Calculated properties

Within PBEsol on r2SCAN geometries, an extra Rh atom in amorphous Sc2O3 (Fermi level at mid-gap) (remark: not checked against measurements; a learned potential made the glass) is found to have a ground-state charge state of 1 e.

The (Ta(Hf) + Zr(Hf)) complex in m-HfO₂ (charge -1, spin 1, about C1 symmetry, nucleus: Ta with 7 O at 2.10 to 2.26 Å, part of the defect and with the most spin) was studied in PBEsol on HSE06 geometries, where its spin density integrated over the atom's Voronoi cell equals 1.010 electrons.

Nb migration by the vacancy mechanism in IrAl (Pm-3m) (on Al's site, paired with a vacancy of Al) was studied in PBEsol on r2SCAN geometries (remark: not checked against measurements; may not be converged with the cell's size), where its binding energy of the solute–vacancy pair (positive values mean binding) equals 0.31 eV.

Within HSE06-D3//r2SCAN+rVV10, EtCOOH adsorbed on Si(111), with one H on each top Si atom (coverage 0.87 per nm², intact) (remark: not checked against measurements) is found to have an adsorption energy E_ads (negative = exothermic) of -0.31 eV.

Within GGA-PBEsol, the band of the rock of CH3 bonded to N (mixed with the antisymmetric N-C stretch of CH3 bonded to N; the lower in wavenumber of 2 such; 12 modes per cell) at the reacting site after the step Hf(NMe2)4 → Hf(NMe2)3* + NMe2* on adsorbate-free AlN(101̄0) (0.9 nm² cell) (remark: not checked against measurements; the product may have lower forms) is found to have an out-of-plane IR intensity per cell of 3.5 km/mol.

An N atom (in C2H8N, which has no bond to the surface; bonded to 2 H and 2 C; donating 2 H bonds to S) of reacted HNMe2 (turned into C2H8N (with H from the slab, with no bond to the surface)) on zinc-blende ZnS(110), with one H2S for each top Zn, a third of them split into SH and H (coverage 0.82 per nm²) was studied in r2SCAN+rVV10 (remark: the surface is metastable, as it has a lower form; other products may be lower), where its shortest N-H bond distance equals 1.02 Å, its distance from N to its farthest bonded H neighbor equals 1.08 Å, its bond length d(N-C) equals 1.48 Å, its d_min(H···S) as H-bond donor equals 1.99 Å and its z − z(top heavy atom of the adsorbate-free surface) equals 1.0 Å.

The (Na(Mg) + V(Mg)) complex in MgO (charge -1, spin 1, about C2v symmetry, nucleus: Na with 6 O at 2.21 to 2.25 Å, part of the defect, 2.25 Å from the atom with the most spin) was studied in HSE (remark: the isotropic part lacks core polarization), where its smallest-magnitude principal value of the ²³Na hyperfine tensor equals -1.82 MHz, its ²³Na A-tensor eigenvalue with the second-largest absolute value equals -2.75 MHz and its ²³Na A-tensor eigenvalue with the largest absolute value equals -4.54 MHz.

An O atom (bonded to 3 In and 1 Ga; 3.84 Å from the defect) at an O vacancy holding one H (charge -1; as H on metal; the missing O was bonded to 1 In, 1 Ga and 1 Zn; nearest metals In at 1.7 Å, Ga at 1.8 Å, Ga at 2.7 Å, Ga at 3.1 Å and In at 3.7 Å) in a-InGaZnO (In:Ga:Zn = 3:2:1) was studied in HSE06 on r2SCAN geometries (remark: such values missed their lab check; a learned potential made the glass; metals trap two of the electrons, and in HSE06 such forms are almost never as stable as charge +1; includes a lasting rearrangement of the glass), where its electric quadrupole coupling constant C_Q of the O-17 nucleus equals -2.19 MHz.

the reaction Cu(hfac)(cod)* → Cu(CF3C(O)CC(CF3)O)(cod)* + H* on Al-terminated θ-CuAl2(001) precovered with 1.6 hfac per nm² (1.83 nm² cell, cod: 1,5-cyclooctadiene, hfac: hexafluoroacetylacetonate) was studied in RPBE//rev-vdW-DF2 (remark: the surface itself rearranges; the layer rearranges into a higher form than its reference, and a lower one may exist; the clean surface was searched harder than the layer; it binds differently on the clean surface), where its TS energy shift, covered minus clean surface, gas-referenced equals 1.56 eV.

Within r2SCAN+rVV10, one H2 molecule in a-Ta₃N₅ (at one cell's lowest site, centred 2.48 Å from the nearest atom of the undisturbed glass, closest contact H to N 2.41 Å, at rest) (remark: a learned potential made the glass; for the intact gas, which may also react with the glass) is found to have a highest harmonic frequency of the guest (host atoms fixed) of 4190 cm-1, an ω_harm of the guest (2nd highest mode, fixed host) of 660 cm-1, an ω_harm of the guest (3rd highest mode, fixed host) of 650 cm-1, a harmonic wavenumber ν̃ of the 4th highest guest mode in a rigid glass matrix of 560 cm-1, a harmonic wavenumber ν̃ of the 5th highest guest mode in a rigid glass matrix of 390 cm-1 and a harmonic wavenumber ν̃ of the 6th highest guest mode in a rigid glass matrix of 290 cm-1.

Within LDA, perovskite BaZrO3 with 1 Ba vacancy and 1 O vacancy in 8 formula units (lowest arrangement found, stress-free, space group Amm2, pseudocubic axes a ≤ b ≤ c) (remark: not checked against measurements; includes local shifts around the defects) is found to have a mean Zr polar displacement ⟨u_a⟩ of 0.027 Å, an average polar displacement of Zr along b of 0.027 Å, a polar displacement parallel to c averaged over zirconium sites of 0.000 Å and an ionic polarisation (point-charge model, formal valences) of 6.3 μC/cm².

Within harmonic transition-state theory on r2SCAN+rVV10//rev-vdW-DF2, the elementary step Si₂H₆_ad → 2 SiH₃_ad on Mo(321) with a Cl precoverage of 7.2 × 10¹⁴ atoms/cm² (1.11 nm² cell) (remark: the same calculation in rev-vdW-DF2 missed its lab check on clean surfaces' barriers; the layer rearranges into a higher form than its reference, and a lower one may exist; only an estimate, as no saddle converged) is found to have a log10 of the site-normalized backward rate constant in s⁻¹ at unit coverages, 300 °C of -16.2 and a base-10 logarithm of the reaction probability per incident gas molecule at 300 °C, if not blocked by the layer of 0.0.

a single Ti interstitial in silicon-rich amorphous SiN:H with 13% H content (charge +4, mean over cells' lowest sites) was studied in r²SCAN (remark: this method missed its lab check; the glass is a bond-switching model; charge or spin leaves the guest in some cells; an electronic state is unsure; the guest binds to a flaw of the glass in some cells), where its d_NN of Ti equals 1.79 Å.

S(O) in ordered Hf₀.₅Zr₀.₅O₂ (Pc) (on the O site with 2 Hf + 1 Zr neighbours at a mean 2.11 Å, net spin 0 μB at charge +2 and 1 μB at charge +1, in a metastable form at charge +1) was studied in HSE06 + one-dimensional multiphonon theory (remark: a lower electronic state was found; one charge is never the lowest (negative U); the carrier changes its orbital on the way; one vibration describes it poorly; from an extrapolated curve; other routes probably dominate; such values missed their lab check badly, and real capture can be far faster), where its electron trapping cross-section at 300 K, direct multiphonon mechanism, trap charge +2 before capture equals 6.9e-15 cm², its electron trapping cross-section at 150 K, direct multiphonon mechanism, trap charge +2 before capture equals 1.4e-14 cm², its electron trapping cross-section at 450 K, direct multiphonon mechanism, trap charge +2 before capture equals 4.6e-15 cm², its direct multiphonon rate coefficient for electron capture at T = 300 K into the defect with initial charge q = +2 equals 6e-08 cm³/s and its activation energy of the electron capture cross-section near 300 K, charge state +2 equals -0.03 eV.

The (Zn(Ga) + V(Ga)) complex in GaN (net spin 1 μB at charge +1 and 0 μB at charge 0) was studied in HSE06 + one-dimensional multiphonon theory (remark: the same atoms are lower as another defect; other routes probably dominate; depends on where the coupling is taken; such values missed their lab check badly, and real capture can be far faster), where its electron trapping cross-section at 300 K, direct multiphonon mechanism, trap charge +1 before capture equals 4.4e-24 cm², its electron trapping cross-section at 450 K, direct multiphonon mechanism, trap charge +1 before capture equals 3.5e-23 cm², its direct multiphonon rate coefficient for electron capture at T = 300 K into the defect with initial charge q = +1 equals 1.1e-16 cm³/s and its activation energy of the electron capture cross-section near 300 K, charge state +1 equals 0.11 eV.

Within r2SCAN+rVV10, the reaction Na-O + H2 → Na-H + H-O of one molecule with one Na-O bond in a-Na₂Si₂O₅ (at one 2.23 Å bond picked as typical, with the attacked Na bonded to 5 O, and the leaving O to 1 Si and 3 Na at angles of 97°, 97° and 134° to the bond, before the molecule comes) (remark: a learned potential made the glass) is found to have a q_Bader(attacked Na) of 0.88 e and a Bader effective charge of the departing O atom of -1.62 e.

Within ωB97M-V/C-PCM//B3LYP-D4, the solution-phase reaction NH₂OH + Ge(OH)(GeH₃)₃ → Ge(OH)(GeH₃)₂(ONH₂) + GeH₄ (solvent: water) (undissociated molecules at 1 mol/L in pure water, no explicit solvent) (remark: checked against only a few measurements) is found to have a G(products) − G(reactants) at 25 °C of -5.8 kJ/mol.

Within B2GP-PLYP-D3(BJ)//ωB97X-D3(BJ), the gas-phase dissociative electron attachment e⁻ + Ge(OH)(iPr-amd) → Ge(OH)⁻ + iPr-amd (iPr-amd: N,N'-diisopropylacetamidinato) (remark: not checked against measurements) is found to have a thermochemical reaction threshold ΔE(0 K) of 3.38 eV.

a wurtzite-phase Al₀.₆₇Sc₀.₃₃N(0001) layer between two molybdenum (110) contacts held at the same potential (8 cation planes thick, ordered alloy with zigzag chains of the rarer cation, bcc Mo strained to fit the film, single domain, with Ti in place of the metal of the electrode's first plane at its top interface, polarized away from the top interface) was studied in RPBE on r2SCAN+rVV10 geometries (remark: the same calculation in HSE06 missed its lab check), where its electron SBH at the interface on the tail side of the polarization vector equals 0.43 eV, its n-type Schottky barrier with polarisation pointing towards the interface equals 1.32 eV, its hole Schottky barrier height with polarization pointing away from the interface equals 2.60 eV and its φ_Bp at the interface where P points from the film into the electrode equals 1.71 eV.

Within PBEsol ΔSCF on r2SCAN+rVV10 geometries, a surface O atom (bonded to 2 Zr, and to P of the adsorbate; 0.2 Å above the adsorbate-free surface's top heavy atom) beside reacted PCl3 (split into Cl2P (on O and Zr) and Cl (on Zr)) on pristine (1̄11) facet of m-ZrO₂ (coverage 0.75 per nm²) (remark: its lab check passed, but had no case like this; other products may be lower) is found to have a binding energy E_b of the oxygen 1s level with respect to the vacuum level of the surface without adsorbates (calibrated to one measured line) of 537.30 eV and an O 1s relative binding energy (substrate line set to zero) of 1.96 eV.

Within GGA-PBEsol, the band of the twist of NH2 bonded to Ru and Si (mixed with the wag of NH2 bonded to Ru and Si; one mode per cell) at the reacting site after the step Ru(chd)(CO)3 → Ru(chd)(CO)2* + CO (chd = 1,3-cyclohexadiene) on β-Si3N4(0001) with 6.0 NH2 and 6.0 NH per nm² (1.5 nm² cell) (remark: not checked against measurements; the product may have lower forms) is found to have an out-of-plane IR intensity per cell of 25 km/mol.

An In atom (bonded to 5 O at 2.05 to 2.23 Å) in amorphous In-Ga-Zn oxide (In:Ga:Zn = 2:3:1) (defect-free, quenched sample 8) was studied in HSE06 on r2SCAN geometries (remark: such values missed their lab check, which had only other elements; a learned potential made the glass), where its ¹¹⁵In C_Q equals 352 MHz.

a single H trapped at an O vacancy in amorphous In–Ta–O with an In:Ta cation ratio of 5:1 was studied in HISS (remark: a learned potential made the glass; not checked against measurements; single trapped electrons weren't searched, and may be lower in hybrids; at some sites another trap is over 1 eV lower), where its standard deviation over sites of the Fermi level at which charge states +1 and -1 have equal formation energy equals 0.16 eV and its site-to-site standard deviation of the +1/-1 thermodynamic transition level, allowing any energy-lowering hop in each charge state equals 0.26 eV.

Within HSE06 on r2SCAN geometries, an In atom (neighbours O at 2.07, 2.14, 2.17 and 2.23 Å; H at 1.97 Å; nearest metal Zn at 3.22 Å; 1.97 Å from the defect) at an O vacancy holding one H (charge +1; as H on metal; the missing O was bonded to 2 In and 1 Ga; nearest metals In at 2.1 Å, In at 2.3 Å, Ga at 2.7 Å, Zn at 3.0 Å and Ga at 3.2 Å) in a-InGaZnO (In:Ga:Zn = 2:1:3) (remark: such values missed their lab check, which had only other elements; a learned potential made the glass; includes a lasting rearrangement of the glass) is found to have a ¹¹⁵In C_Q of 236 MHz and a η_Q of 0.18.

Within r2SCAN+rVV10, anatase TiO2 with 1 Er for Ti and 1 interstitial H in 16 formula units (lowest arrangement found, stress-free) (remark: this method missed its lab check; the rutile cell can't hold a distortion that may lower it; these methods wrongly put other TiO2 phases below rutile) is found to have a total-energy difference (this phase minus rutile) of 7.7 meV per formula unit.

An O atom (bonded to 3 In and 1 Zn; 3.16 Å from the defect) at an O vacancy (charge +2; the missing O was bonded to 2 In and 1 Zn; nearest metals In at 2.4 Å, Zn at 2.5 Å, In at 2.6 Å, In at 3.3 Å and In at 3.6 Å) in amorphous In-Ga-Zn oxide (In:Ga:Zn = 10:1:1) was studied in LAK on r2SCAN geometries (remark: such values missed their lab check; a learned potential made the glass; the structure isn't a minimum in HSE06; includes a lasting rearrangement of the glass), where its electric quadrupole coupling constant C_Q of the O-17 nucleus equals -3.74 MHz.

An ordered monolayer of the thiol C7H8S (R-SH → RS* + ½ H2, R = benzyl) on (111) face of bare silver (3.97 molecules per nm², 2 per cell) was studied in r2SCAN+rVV10 on rev-vdW-DF2 geometries (remark: not checked against measurements), where its substrate work function before coating equals 4.55 eV.

Ni(Hf) in hafnon (HfSiO₄) (charge -2, spin 1, about C2v symmetry, nucleus: Si with 4 O at 1.61 to 1.64 Å, 3.71 Å from the atom with the most spin, mean of 2 alike) was studied in r2SCAN on HSE06 geometries (remark: the isotropic part lacks core polarization), where its ²⁹Si isotropic hyperfine coupling constant equals -1.78 MHz and its anisotropic ²⁹Si hyperfine constant b (A∥ = a + 2b) equals -0.46 MHz.

Within r²SCAN, F_O in an amorphous HfO₂/amorphous SiO₂ stack between TiN(001) electrodes with 1.7 excess O per nm² (7.5 Å from the electrode's outer plane at interface 1 (with the amorphous HfO2), in the amorphous HfO2, at a site bonded to 3 Hf, 8.6×10¹³ per cm²) (remark: one site in one model) is found to have a q at E_F of the electrode of 1 e, a defect-induced gain in Bader electrons of the electrode of 0.41, a QTAIM atomic charge of F of -0.81 e and a nearest-neighbor distance of the F atom, to Hf of 2.120 Å.

the reaction Ru(C6H6)(tmm)* → Ru(cyclo[CCHCHCHCHCH])(tmm)* + H* on Ru(0001) precovered with 7.5 NH per nm² (1.59 nm² cell, tmm: trimethylenemethane) was studied in r2SCAN+rVV10//rev-vdW-DF2 (remark: the same calculation in rev-vdW-DF2 missed its lab check on clean surfaces' barriers; the layer has a lower arrangement that the search missed; the barrier may be too high, as the path starts above the reactants' lowest state), where its barrier height from the adsorbed reactant to the transition state equals 0.71 eV and its TS energy shift, covered minus clean surface, gas-referenced equals 0.78 eV.

The etch step HBr(g) → Br (on 1 Al) + H (on 1 O), with the surface's O-Al and O-Al parted (HBr splitting its H-Br bond, starting over Al and O) on amorphous Al₂O₃ with a surface F coverage of 7.2 nm⁻² (1.11 nm² cell) was studied in r2SCAN+rVV10 (remark: a surface atom is also pulled from its site; one patch of a glass that a learned potential made; the surface is metastable, as it has a lower form), where its change in zero-point energy from the separated reactants to the product equals 0.14 eV.

The band of the O-H stretch of weakly hydrogen-bonded OH bonded to Si (the lower in wavenumber of 2 such; one mode per cell) at the reacting site before the step Ga-O-H* + HfCl4 → Ga-O-HfCl3* + HCl (earlier: GaMe3 binds at O-H and loses Me as CH4, then H2O replaces the grafted group's Me with OH, releasing CH4 (twice)) on α-cristobalite SiO₂(101) slab bearing 4.9 single silanols (≡Si-OH) per square nanometer of surface (1.6 nm² cell) was studied in GGA-PBEsol (remark: not checked against measurements; another conformer than in r2SCAN+rVV10; rough, from few k-points), where its in-plane IR intensity per cell (x + y) equals 520 km/mol.